diamond cubic Si [Fd-3m], Mg on Si's site, net spin 2 μB at charge 0 and 1 μB at charge -1 by HISS + one-dimensional multiphonon theory with HSE06 coupling (remark: the spin is unsure; the carrier changes its orbital on the way; from an extrapolated curve; other routes probably dominate; such values missed their lab check badly, and real capture can be far faster) -> hole-capture cross section of the -1 charge state at 300 K, direct multiphonon process 1.2e-18 cm²
N on O's site in amorphous InGaZnO4, at an O site originally bonded to Ga at 2.02 Å, In at 2.11 Å, In at 2.16 Å, In at 2.29 Å by DD-PBE0 (remark: a learned potential made the glass; not checked against measurements, and a related check on crystals missed; a single hole may be bound too weakly; one site in one model; includes a lasting rearrangement of the glass) -> effective electron correlation energy (U) -0.39 eV
SiO2 on Si(001), O vacancy (charge 0; 0.3 Å into the Si from the interface; nearest its centre are Si at 1.3 Å, Si at 1.4 Å and O at 2.1 Å) in a stack by PBEsol on HSE06 geometries (remark: atoms' shifts narrowly missed their lab check; one small model of the interface) -> defect-induced initial-state O 1s core-level shift for one atom 3.8 Å from the defect center 0.01 eV, defect-induced initial-state Si 2p core-level shift for one atom 4.0 Å from the defect center 0.08 eV, defect-induced initial-state Si 2p core-level shift for one atom 4.2 Å from the defect center 0.01 eV
amorphous SiO2 with a surface OH density of 4.1 nm⁻², O atom (in Cl4HOSi2; bonded to H and Si; donating an H bond to O) of the adsorbed product of the step O-Si(SiCl3)Cl2* + H2O → O-Si(SiCl3)Cl(OH)* + HCl (earlier: Si2Cl6 binds at O-H and loses Cl as HCl; SiCl3 = trichlorosilyl), coverage = 0.69/nm2 by r2SCAN ΔSCF on r2SCAN+rVV10 geometries (remark: not checked against measurements; one small patch, and a learned potential made the glass; the surface is metastable, as it has a lower form; the product may have lower forms) -> O 1s binding energy shift relative to O bonded to 2 H in gas-phase H2O -1.77 eV, O 1s initial-state shift vs. O bound to 2 H in H2O(g) 0.56 eV, final-state component ΔE_final of the O 1s shift from O bonded to 2 H in H2O gas -2.33 eV
Ta-substituted SnO2 (P42/mnm, Sn-site dopant fraction x = 4.17%, N_Ta = 1.1×10²¹ cm⁻³), periodically repeated neutral dopants, lattice constants fixed at the undoped r2SCAN values, no SOC by HSE06 on r2SCAN geometries (remark: this method missed its lab check) -> electron optical effective mass 0.392 m_0, ωp (unscreened) 2.01 eV
layer of (100)-oriented o-Hf0.5Zr0.5O2 with an amorphous SiO2 underlayer, Hf atom (bonded to 7 O at 1.91 to 2.48 Å; 2.2 Å from the defect's centre; 1.1 Å into the orthorhombic Hf0.5Zr0.5O2 from the interface) at an O vacancy (charge +2; 1.8 Å into the orthorhombic Hf0.5Zr0.5O2 from the interface) in a stack by r2SCAN ΔSCF on HSE06 geometries (remark: atoms' shifts narrowly missed their lab check; one small model of the interface; the alloy is an ordered stand-in; the frozen core made Hf's shifts 21% too large in test molecules) -> XPS binding-energy shift of Hf 4f from the same atom's defect-free value 0.71 eV
Si2N2O [#36], O(N), charge 0, spin 1/2, about C1 symmetry, nucleus: O with 2 Si at 1.62 to 1.63 Å, 4.4 Å from the atom with the most spin by DD-PBE0 on HSE06 geometries (remark: this charge is never the stable one) -> ¹⁷O isotropic hyperfine coupling constant -4.65 MHz, ¹⁷O anisotropic HFCC A_aniso (A∥ = A_iso + 2A_aniso) -0.77 MHz, CQ(¹⁷O) -5.55 MHz, local spin population from Voronoi analysis 0.005 electrons
CHCCHCHC_ads on ruthenium (10-11) by rev-vdW-DF2 -> net Bader charge of the adsorbate -1.10 e, Δφ on adsorption at 0.93 nm² per adsorbate -0.64 eV, highest harmonic vibrational frequency of the adsorbate 3056 1/cm